First-principles data

r²SCAN+rVV10 predicts that a surface N atom (bonded to 5 Ti, and to Si of the adsorbate; 0.2 Å above the adsorbate-free surface's top heavy atom) beside reacted SiH3Cl (split into SiH3 (on N and Ti) and Cl (on Ti)) on bare TiN (100) substrate (surface concentration Γ = 0.86 nm⁻²) (remark: other products may be lower) has a smallest bonded N–Ti distance of 2.24 angstrom, a d_max(N–Ti) of 2.28 angstrom and a r(N_surf–Si_ads) of 1.74 angstrom.